1T-rhodium ditelluride, spin-orbit: if heavy; Eliashberg theory (on r2SCAN's linear response, with PBEsol's spin-orbit correction); ξ0 (clean limit, r2SCAN + any SOC correction): 160 nm; r2SCAN Fermi-surface spread of the superconducting gap Δk, including any spin-orbit correction: 38 %; λep⟨(ħω)²⟩ in r²SCAN, including any correction for spin–orbit coupling: 123 meV²
HfTiN2 (R-3m), spin-orbit: if heavy; Eliashberg theory (on r2SCAN's linear response, with PBEsol's spin-orbit correction); ξ0 (clean limit, r2SCAN + any SOC correction): 50 nm; r2SCAN Fermi-surface spread of the superconducting gap Δk, including any spin-orbit correction: 46 %; λep⟨(ħω)²⟩ in r²SCAN, including any correction for spin–orbit coupling: 1090 meV²
Hf3TiN4 (R-3m); Eliashberg theory (on r2SCAN's linear response, with PBEsol's spin-orbit correction); ξ0 (clean limit, r2SCAN + any SOC correction): 47 nm; λep⟨(ħω)²⟩ in r²SCAN, including any correction for spin–orbit coupling: 1108 meV²; α²F-weighted log-average phonon energy from r2SCAN, including any correction for SOC: 24.8 meV
tetragonal N5TaTi4 (I4/m, #87), spin-orbit: if heavy; Eliashberg theory (on r2SCAN's linear response, with PBEsol's spin-orbit correction); ξ0 (clean limit, r2SCAN + any SOC correction): 30 nm; r2SCAN Fermi-surface spread of the superconducting gap Δk, including any spin-orbit correction: 34 %; λep⟨(ħω)²⟩ in r²SCAN, including any correction for spin–orbit coupling: 1186 meV²
cubic BiNb12Sn3 (Fm-3, #202), spin-orbit: if heavy; Eliashberg theory (on r2SCAN's linear response, with PBEsol's spin-orbit correction); ξ0 (clean limit, r2SCAN + any SOC correction): 3 nm; r2SCAN Fermi-surface spread of the superconducting gap Δk, including any spin-orbit correction: 21 %; λep⟨(ħω)²⟩ in r²SCAN, including any correction for spin–orbit coupling: 509 meV²
Ra2Pd2Au (Cmce), spin-orbit: if heavy; Eliashberg theory (on r2SCAN's linear response, with PBEsol's spin-orbit correction); ξ0 (clean limit, r2SCAN + any SOC correction): 924 nm; λ × mean-squared phonon energy: 25 meV²
tetragonal CuHfNb2 (P4_2/mmc, #131); Eliashberg theory (on r2SCAN's linear response, with PBEsol's spin-orbit correction); ξ0 (clean limit, r2SCAN + any SOC correction): 17 nm; λep⟨(ħω)²⟩ in r²SCAN, including any correction for spin–orbit coupling: 238 meV²; α²F-weighted log-average phonon energy from r2SCAN, including any correction for SOC: 12.9 meV
La2SnH (P4/nmm), spin-orbit: if heavy; Eliashberg theory (on r2SCAN's linear response, with PBEsol's spin-orbit correction); ξ0 (clean limit, r2SCAN + any SOC correction): 355 nm; λep⟨(ħω)²⟩ in r²SCAN, including any correction for spin–orbit coupling: 230 meV²
cubic IrNb6Si (Pm-3, #200), spin-orbit: if heavy; Eliashberg theory (on r2SCAN's linear response, with PBEsol's spin-orbit correction); ξ0 (clean limit, r2SCAN + any SOC correction): 7 nm; r2SCAN Fermi-surface spread of the superconducting gap Δk, including any spin-orbit correction: 32 %; λep⟨(ħω)²⟩ in r²SCAN, including any correction for spin–orbit coupling: 491 meV²
rock-salt ThC (Fm-3m), spin-orbit: if heavy; Eliashberg theory (on r2SCAN's linear response, with PBEsol's spin-orbit correction); ξ0 (clean limit, r2SCAN + any SOC correction): 16 nm; r2SCAN Fermi-surface spread of the superconducting gap Δk, including any spin-orbit correction: 77 %; λep⟨(ħω)²⟩ in r²SCAN, including any correction for spin–orbit coupling: 789 meV²
cubic Mo2ReW (Fm-3m, #225), spin-orbit: if heavy; Eliashberg theory (on r2SCAN's linear response, with PBEsol's spin-orbit correction); ξ0 (clean limit, r2SCAN + any SOC correction): 48 nm; r2SCAN Fermi-surface spread of the superconducting gap Δk, including any spin-orbit correction: 44 %; λep⟨(ħω)²⟩ in r²SCAN, including any correction for spin–orbit coupling: 353 meV²
GeSiTe3 (P-31m), spin-orbit: if heavy; Eliashberg theory (on r2SCAN's linear response, with PBEsol's spin-orbit correction); ξ0 (clean limit, r2SCAN + any SOC correction): 131 nm; λep⟨(ħω)²⟩ in r²SCAN, including any correction for spin–orbit coupling: 133 meV²
rhombohedral BiC4Li4 (R-3m, #166), spin-orbit: if heavy; Eliashberg theory (on r2SCAN's linear response, with PBEsol's spin-orbit correction); ξ0 (clean limit, r2SCAN + any SOC correction): 774 nm; λep⟨(ħω)²⟩ in r²SCAN, including any correction for spin–orbit coupling: 5236 meV²
tetragonal AuC2Y2 (I4/mmm, #139), spin-orbit: if heavy; Eliashberg theory (on r2SCAN's linear response, with PBEsol's spin-orbit correction); ξ0 (clean limit, r2SCAN + any SOC correction): 1373 nm; λep⟨(ħω)²⟩ in r²SCAN, including any correction for spin–orbit coupling: 694 meV²
trigonal HfTa2 (P-3m1, #164), spin-orbit: if heavy; Eliashberg theory (on r2SCAN's linear response, with PBEsol's spin-orbit correction); ξ0 (clean limit, r2SCAN + any SOC correction): 14 nm; r2SCAN Fermi-surface spread of the superconducting gap Δk, including any spin-orbit correction: 25 %; λep⟨(ħω)²⟩ in r²SCAN, including any correction for spin–orbit coupling: 186 meV²
LuHfN2 (I41/amd), spin-orbit: if heavy; Eliashberg theory (on r2SCAN's linear response, with PBEsol's spin-orbit correction); ξ0 (clean limit, r2SCAN + any SOC correction): 267 nm; r2SCAN Fermi-surface spread of the superconducting gap Δk, including any spin-orbit correction: 41 %; λep⟨(ħω)²⟩ in r²SCAN, including any correction for spin–orbit coupling: 918 meV²